Calculated properties

We ran r2SCAN meta-GGA on Sc2MgRu [P4/mmm, no. 123] and found that its Sc 3d PDOS at E_F (states/eV/Sc atom) is 0.38 and its Ru 4d PDOS at E_F (states/eV/Ru atom) is 0.23. We ran r2SCAN+U on CeVO3 [P2_1/c, no. 14] and found that its opposite-spin valence band edge below the VBM is 0.60 eV and its CBM offset between the two spin channels is 0.03 eV. We ran r2SCAN+U on KNiAl2(PO4)3·2H2O [C2/c, no. 15] and found that its hydrostatic pressure coefficient of the energy gap is 38.0 meV/GPa, its computed hydrostatic deformation potential of the gap (dE_g/dlnV) is -3.17 eV, its computed hydrostatic deformation potential of the lowest direct gap (dE/d ln V) is -4.14 eV, its normalized volume derivative of the magnetic moment, (V/M)(dM/dV) is -0.02 and its bulk modulus is 83.5 GPa. We ran r2SCAN meta-GGA on Mo3Ni2Pt4 [C2/m] and found that its imaginary part of the interband dielectric function at 0.5 eV is 106, its imaginary part of the interband dielectric function at 0.75 eV is 73, its imaginary part of the interband dielectric function at 1 eV is 60, its imaginary part of the interband dielectric function at 1.25 eV is 45, its imaginary part of the interband dielectric function at 1.5 eV is 45 and its imaginary part of the interband dielectric function at 2 eV is 42. When Ba5Te4I [Immm, no. 71] is calculated with r2SCAN+rVV10, the unscreened free-electron (Drude) plasma energy is 2.40 eV, the lowest of the three principal unscreened plasma energies is 2.28 eV, the ħω of the lowest plasmon is 1.10 eV, the photon-energy span of the clear window above the plasmon is 1.77 eV, the percentage of solar radiation absorbed by an opaque slab is 77 % and the daylight transmittance of a 10 nm film is 94 %. When Ba2MgGa3Al4 [P-4m2, no. 115] is calculated with r2SCAN meta-GGA, the CIE L* is 81, the a* value is 1, the b* value is -2 and the colour coordinate C* (CIELAB) is 2. We ran HSE06 hybrid DFT on NaTl4Np3O12 [Im-3m, no. 229] and found that its maximum absolute site-projected moment within Np spheres is 0.89 μ_B. When GaSnBiTe [R3m] is calculated with r2SCAN+rVV10, the mean atomic volume is 34 Å3/atom. When Ca2Zn5Ga3 [Ibam, no. 72] is calculated with r2SCAN meta-GGA, the average Bader volume of Ca is 14.4 Å³, the average Bader volume of Zn is 18.6 Å³ and the average Bader volume of Ga is 21.6 Å³. We ran r2SCAN meta-GGA on La2CoCu [Amm2, no. 38] and found that its electronic density of states at the Fermi level N(E_F) is 0.68 per eV per atom. We ran r2SCAN meta-GGA on Co4IrGa5 [P4/mmm] and found that its maximum spin moment within an atomic sphere is 0.79 μ_B. We ran r2SCAN meta-GGA on Sr2ScF7 [P2_1/c, no. 14] and found that its hydrostatic pressure coefficient of the energy gap is 14.3 meV/GPa, its computed hydrostatic deformation potential of the gap (dE_g/dlnV) is -1.09 eV, its computed hydrostatic deformation potential of the lowest direct gap (dE/d ln V) is -1.14 eV and its bulk modulus is 76.0 GPa. We ran HSE06 hybrid DFT on SrCrAmO4 [I4mm] and found that its computed band-gap energy is 2.7 eV. We ran r2SCAN+rVV10 on InIr2Te3 [P-3m1, no. 164] and found that its electronic density of states at the Fermi level N(E_F) is 0.58 per eV per atom. We ran r2SCAN meta-GGA on ZnTiTeO6 [P-31c, no. 163] and found that its EFG tensor eigenvalue V_zz for Zn is 0.27 ×10²¹ V/m², its Zn quadrupolar asymmetry parameter η_Q is 0.00, its Zn quadrupolar coupling constant C_Q (absolute value) is 0.783 MHz, its highest-frequency Zn NQR line is 0.235 MHz, its EFG tensor eigenvalue V_zz for Ti is 2.91 ×10²¹ V/m² and its Ti quadrupolar asymmetry parameter η_Q is 0.00. We ran r2SCAN meta-GGA on VCr3Al [Cm, no. 8] and found that its Al quadrupolar coupling constant C_Q (absolute value) is 3.42 MHz and its highest-frequency Al NQR line is 0.982 MHz.